Calculated properties

- CMoSi (I4mm, No. 107), Al_C, substitution level 1/9: DFT-PBEsol energy of substitution -1.42 eV
- Lu8Te (P-62m), La substituting for Lu (13-fold site), 1 in 24: PET-OMAD-S (machine-learned potential) energy of substitution -0.07 eV
- scandium indium aluminum sulfide ScInAl₂S₆ (R3, No. 146), Ge_Al (site 1 of 2), substitution level 1/8: DFT-r2SCAN energy of substitution 2.96 eV
- hafnium titanium oxide HfTi₃O₈ (Immm, No. 71), Ta_Ti (site 2 of 2), substitution level 1/9: PW91 (remark: doubtful: it includes the strain energy of another functional's geometry) energy of substitution 0.86 eV
- BN, O_N in a sheet, substitution level 1/16: DFT-PBEsol energy of substitution 1.66 eV
- LuSc2N3 (C2/m), Sn substituting for Lu, 1 in 5: DFT-PBEsol (remark: doubtful: it includes the strain energy of another functional's geometry) energy of substitution 4.63 eV
- HfZr2CN2 (P-3m1), S substituting for C, 1 in 4: DFT-PBEsol energy of substitution 0.11 eV
- CGe₃ (P3m1, No. 156), Bi_Ge (site 6 of 6), substitution level 1/24: PET-MAD-S 1.6 (machine-learned potential) energy of substitution 2.11 eV
- AlZn intermetallic (P6̄m2, No. 187), Sn_Al, substitution level 1/18: PBE+D3 (remark: doubtful: it includes the strain energy of another functional's geometry) energy of substitution 0.83 eV
- hafnium zirconium oxide Hf₃ZrO₈ (Pmm2, No. 25), Sc_Hf (site 2 of 2), substitution level 1/6: SevenNet-0 (machine-learned potential) energy of substitution 2.39 eV
- InGa3N4 (P-43m), Zn substituting for In, 1 in 4: DFT-PBE energy of substitution 0.84 eV
- NbWMo2Se8 (Pmm2), As substituting for Se (site 1 of 4), 1 in 16: DFT-r2SCAN (remark: doubtful: it includes the strain energy of another functional's geometry) energy of substitution 1.67 eV
- O₂STeZr₂ (P2₁, No. 4), Br_S, substitution level 1/4: DFT-PBE energy of substitution 1.22 eV
- FeVO4 (Cmcm), Mo substituting for V, 1 in 6: DFT-PBE (remark: not the ground state; doubtful) energy of substitution 0.51 eV
- molybdenite (MoS₂) (P6₃/mmc, No. 194), Sc_Mo, substitution level 1/8: PBE+D3(BJ) energy of substitution 0.71 eV
- BaCaTi2O6 (Amm2), Cs substituting for Ba, 1 in 4: r2SCAN+rVV10 energy of substitution 5.88 eV
- NbMoN2 (P-6m2), Ta substituting for Nb, 1 in 8: PET-OMAD-S (machine-learned potential) energy of substitution -0.01 eV
- AsIn₅P₄ (Cm, No. 8), Ge_P (site 3 of 4), substitution level 1/12: rSCAN (remark: doubtful: it includes the strain energy of another functional's geometry) energy of substitution 1.54 eV
- gallium aluminum arsenide Ga₂AlAs₃ (Imm2, No. 44), Zn_Ga, substitution level 1/10: DFT-r2SCAN (remark: doubtful: it includes the strain energy of another functional's geometry) energy of substitution 0.89 eV
- lithium bromide LiBr (I4/mmm, No. 139), Se_Br, doped at 1 in 16, biaxially strained by +2% in the (001) plane: DFT-PBE energy of substitution 2.74 eV
- ZrHg₃ intermetallic (Pm3̄m, No. 221), Cu_Zr, substitution level 1/8: DFT-PBE (remark: doubtful: it includes the strain energy of another functional's geometry) energy of substitution 1.82 eV
- tantalum niobium carbide Ta₃NbC₄ (Pm3̄m, No. 221), W_Nb, substitution level 1/4: DFT-PBE energy of substitution 1.57 eV
- hafnium tantalum carbide HfTa₄C₅ (C2/m, No. 12), P_C (next to 6 Ta), substitution level 1/15: r2SCAN+rVV10 (remark: doubtful: it includes the strain energy of another functional's geometry) energy of substitution 1.84 eV
- C₂MoSi (P4̄m2, No. 115), Nb_Mo, substitution level 1/8: MACE-MPA-0 (machine-learned potential) energy of substitution -0.48 eV